DFT results

HgLiKF6 (P312, trigonal), neutral He at an interstitial site (He_i), 27-atom simulation cell by r2SCAN+SOC (remark: doubtful: the average over energy may be far from the value at the Fermi level itself, and can even change the other way) => density of states within about 0.4 eV of the Fermi level 0.590 states/eV per atom
RbK3Au2P2 (Pm), neutral P vacancy (site 1 of 2), 32-atom cell, from the pure elements by PBEsol (remark: doubtful) => formation energy 2.6 eV
Ni5AsTe2, substitutional Bi impurity at the As site (Bi_As) in a sheet, sublattice concentration 1/4 by PBEsol => calculated gap between filled and empty levels 0.000 eV
Sn6Si3Ge (Cm, monoclinic) by GFN1-xTB (tight binding) => energy of mixing from Sn3Si2 and Sn3Ge2 in the Imm2 structure -47.85 meV/atom
skippenite (Bi2Se2Te) (R-3m, rhombohedral), substitutional I impurity at the Se site (I_Se), sublattice concentration 1/14 by rVV10 (remark: doubtful) => substitution energy -0.2 eV
PdZrGe (Pnma, orthorhombic), substitutional Al impurity at the Ge site (Al_Ge), sublattice concentration 1/8 by HSE06 => substitution energy 0.8 eV
FeIr4Co3 (C2/m), Ru substituting for Ir, 1 in 16 by PBEsol (remark: doubtful: it relaxed to a cell whose proportions differ from the given one's by over 8%) => substitution energy 0.2 eV
In2Zn4Zr3(0 1 0) slab (C2/m, monoclinic), 4.4 Å thin film by PBEsol => density of states within about 0.2 eV of the Fermi level 1.011 states/eV per atom
Ga4AlAs4Sb (R3m), Sn substituting for Al, 1 in 4 by PET-MAD-S 1.6 (machine-learned potential) => substitution energy 1.3 eV
Sn4Zn3AgCa2 (C222, orthorhombic), substitutional Bi impurity at the Sn site (Bi_Sn) (site 3 of 3), sublattice concentration 1/12 by PET-MAD-S 1.6 (machine-learned potential) => substitution energy 0.1 eV
BiY4La4Sb3 (I4mm, tetragonal) by PBEsol => formation energy -0.9 eV/atom
Sn2YMg (I4/mmm, tetragonal), neutral Sn self-interstitial (Sn_i), 36-atom simulation cell by r2SCAN => largest shift of a host atom 1.376 Å
OsAcRb2O6(1 1 0) slab (Fm-3m, cubic), 6.1 Å thin film by HSE06 => density of states within about 0.2 eV of the Fermi level 0.420 states/eV per atom
AuSb4Te7 (P-3m1, trigonal) by r2SCAN+rVV10 => density of states within about 0.4 eV of the Fermi level 0.309 states/eV per atom
Ga3AlCo2 (Pn-3m, cubic) by SCAN => density of states within about 0.4 eV of the Fermi level 0.597 states/eV per atom
tetragonal scheelite BVO (I41/a, tetragonal), substitutional Te impurity at the vanadium site (Te_V), sublattice concentration 1/4 by r2SCAN+D3(BJ)-ATM => net spin moment of the cell 1 μB, largest spin moment on one atom 0.204 μB
hexagonal MnFeP (P-62m), neutral P-on-Fe antisite, 27-atom cell, from the pure elements by PET-OMat-S (machine-learned potential) (remark: doubtful: it relaxed to a cell whose proportions differ from the given one's by over 8%) => formation energy 2.6 eV
AgMgCa4 (P4/mmm, tetragonal), substitutional In impurity at the Mg site (In_Mg), x_In = 11.1% by PBEsol => density of states within about 0.4 eV of the Fermi level 0.879 states/eV per atom
Ni2CoVSi5 (Imm2, orthorhombic) by r2SCAN => lattice constant a 3.788 Å, lattice constant b 3.796 Å, lattice constant c 16.20 Å, density 5.241 g/cm³, mean distance to the nearest neighbour 2.308 Å, shortest distance between two atoms 2.296 Å
Sc6GeTe5 (C2/m, monoclinic) by MACE-MPA-0 (machine-learned potential) => shear modulus (Hill average) 33.18 GPa, Young's modulus (Hill average) 83.50 GPa, Poisson's ratio (Hill average) 0.258, longitudinal speed of sound in a polycrystal 4.344 km/s, transverse speed of sound in a polycrystal 2.480 km/s, elastic Debye temperature 280.1 K
HfZrNb4Al8 (P4/mmm) by revTPSS => density of states within about 0.4 eV of the Fermi level 0.436 states/eV per atom
Co2La(11-20) slab (P6/mmm, hexagonal), 5.8 Å thin film by r2SCAN => density of states within about 0.2 eV of the Fermi level 0.509 states/eV per atom, spin polarisation near the Fermi level -36.34 %, largest spin moment on one atom 1.794 μB
GaCoRuGe(1 1 0) slab (F-43m, cubic), 8.3 Å thin film by HSE06 => calculated band gap 0.0 eV
ZnFeTa4(1 0 1) slab (P4/mcc, tetragonal), 3.9 Å thin film by r2SCAN => work function 4.2 eV
LiFeAl2O6 (C2/m), (010) surface, 16.8 Å film by r2SCAN+rVV10 (remark: not the ground state) => electron affinity 5.5 eV
Nb4GeSe8 (C2/m, monoclinic), isolated sheet, 1L by vdW-DF2 (remark: doubtful: it includes the strain energy of another functional's geometry) => formation energy -0.6 eV/atom
ZnMg5O6 (P-4m2, tetragonal), substitutional P impurity at the O site (P_O) (site 1 of 3), sublattice concentration 1/12 by HSE06 => lattice constant c 5.625 Å, mean distance from the doped site to its 4 nearest neighbours 2.383 Å, change in volume per atom 6.451 %
Fe3Ta2Ti (P4/mmm, tetragonal), substitutional Ru impurity at the Fe site (Ru_Fe) (14-fold site), sublattice concentration 1/12 by r2SCAN (remark: doubtful) => density of states within about 0.4 eV of the Fermi level 0.652 states/eV per atom, spin polarisation near the Fermi level 42.62 %, net spin moment of the cell 7.905 μB, largest spin moment on one atom 1.555 μB
InMg6Ba2 (C2/m, monoclinic) by r2SCAN => shortest distance between two atoms 2.904 Å
PtZr2Si2Ge(1 0 0) slab (Pmn21, orthorhombic), 8.1 Å thin film by r2SCAN+SOC (remark: doubtful: it includes the strain energy of another functional's geometry) => surface energy 1.6 J/m2
Cu4Ti (I4/m, tetragonal) by r2SCAN => lattice constant a 5.800 Å, lattice constant c 3.661 Å, density 8.145 g/cm³, mean distance to the nearest neighbour 2.574 Å, mean distance from Ti to its 12 nearest neighbours 2.596 Å [observed: a = 5.84, c = 3.62 Å (α, D1a, MoNi4 type)]
ZnCdSSe(1 1 0) slab (Pmn21, orthorhombic), 14.0 Å thin film by PBEsol+D3(BJ) (remark: doubtful: it includes the strain energy of another functional's geometry) => surface energy 0.6 J/m2